compound & theory & remark & result \\
\hline
HfMn deposited on a-ZrO$_2$ & DFT-r2SCAN & a learned potential made the glass & work function Φ of the detached electrode 3.61 eV; work per unit area to separate the interface without relaxation 3.88 J/m² \\
Mo$_2$GaC (0001)/MgS (100) interface & r2SCAN+rVV10 with HSE06 band edges & this method failed a lab check: a barrier's change between two metals on one substrate & Schottky barrier to the conduction band 0.316 eV; Schottky barrier to the valence band 3.52 eV \\
monolayer WSi2N4 on Cu(111) & r2SCAN+rVV10 & - & energy per unit area to separate the interface into unrelaxed slabs 0.429 J/m²; monolayer–substrate separation 3.20 Å; WF of the contact 4.95 eV; vacuum level change (sheet-covered minus bare surface) -0.842 eV \\
In (110)/KErTe$_2$ (11$\bar{2}$0) interface, lattice match 4 & r2SCAN+rVV10 with HSE06 band edges & this method failed a lab check: a barrier's change between two metals on one substrate; 4f levels left out & Schottky barrier to the conduction band 0.741 eV; Schottky barrier to the valence band 0.906 eV \\